With DFT (PBEsol), we obtain for CsLaO2 (space group P63/mmc) a formation enthalpy of -2.7 eV/atom. With DFT (PBEsol), we obtain for Sn2GeSiO8 (space group Cmmm) (-1.5% biaxial strain in the (010) plane, other dimensions held) a mean nearest-neighbour distance of 1.840 Å, a shortest O–X distance (X in the first shell) of 1.757 Å and a longest O bond length in the first coordination shell of 2.075 Å.